r2SCAN run on BaAl₂HfO₆ (C2/c, No. 15) finished: average volume per atom = 14.0 Å3/atom
r2SCAN run on Zr₂TaN₃ (I4/mmm, No. 139), point defect V_{N}[0] finished: change in total supercell magnetisation on introducing a vacancy = 0.00 μ_B
r2SCAN run on Sc₃TeS (P2₁/m, No. 11) finished: heat of formation = -1.31 eV per atom
r2SCAN run on Ni₃InSbS₂ (R3̄m, No. 166) finished: density = 6.99 g/cc, energy relative to the most stable decomposition products = 67 meV atom⁻¹, energy of cohesion = 3.93 eV per atom, DOS at EF = 0.59 per eV per atom